Calculated properties

HSE06 predicts that Cl6MnSc (C2, no. 5) has a sizes of the largest moments within atomic spheres (Mn) of 3.73 μB. r²SCAN gives P2Pt3 (C2/c, no. 15) a permittivity at 633 nm (ε1) of 2.9 and a permittivity at 633 nm (ε2) of 23. r²SCAN gives Fe2Hf3Zn3 (P-62m, no. 189) a plasma frequency of 3.47 eV, a rms Fermi velocity of 3.70 ×10⁵ m/s, a resistivity times mean free path of 17.4 ×10⁻¹⁶ Ω m², a lowest plasma frequency of 1.98 eV, a highest plasma frequency of 5.31 eV and a resistivity times mean free path along best axis of 7.90 ×10⁻¹⁶ Ω m². r²SCAN predicts that AuGaPdTi (F-43m, no. 216) has a plasma frequency of 4.61 eV, a rms Fermi velocity of 5.01 ×10⁵ m/s and a resistivity times mean free path of 11.9 ×10⁻¹⁶ Ω m².